Formula & Space group & Theory & Result \\
\hline
LiPt$_2$Ga & Fm$\bar{3}$m, No. 225 & PBE & transport spin polarization (negative if minority spins dominate) 0.0 % \\
K$_4$AgPbBi$_2$ & Pma2, No. 28 & r2SCAN+rVV10 & transport spin polarization (negative if minority spins dominate) 0.0 %; rms electron velocity at the Fermi level 6.39 10⁵ m/s; ω$_p$,min over all directions 0.22 eV; resistivity scaling figure of merit ρ$_0$ × λ 103.2 10⁻¹⁶ Ω m²; ρ$_{0λ}$ along the optimal transport axis 46.5 10⁻¹⁶ Ω m²; ω$_p$,max 3.28 eV \\
SrNi$_2$Ge & P6$_3$/mmc, No. 194 & r2SCAN & transport spin polarization (negative if minority spins dominate) 0.0 % \\
Lu$_2$IrPt & P4/mmm, No. 123 & r2SCAN & transport spin polarization (negative if minority spins dominate) 0.0 %; ħω_p,max − ħω_p,min 2.06 eV \\